Simulation summary

[HSE06] monoclinic ordered In1.5Ga1.5BAs4 (Pm, no. 6): computed largest eigenvalue gap in the neighborhood of the Fermi level = 0.457 eV, computed energy gap between occupied and unoccupied states = 0.457 eV
[r2SCAN] Si3C (P-3m1), As substituting for Si (next to 1 C), 4.17% As: lattice parameter a = 3.430 Å, c-axis length = 11.68 Å, average distance from the impurity site to its closest neighbour = 2.019 Å, atomic volume change ΔΩ/Ω_0 = 1.084 %
[PBEsol] trigonal FeKMo2O8 (10-10) surface (P-3m1, no. 164), 9.8 Å film: maximum local spin moment = 2.673 Bohr magnetons
[vdW-DF2] orthorhombic CaCu2O3 (Pmmn, no. 59), substitutional tantalum on the calcium site (Ta_Ca), 1 in 8 (remark: doubtful: it includes the strain energy of another functional's geometry): substitution energy = -1.3 eV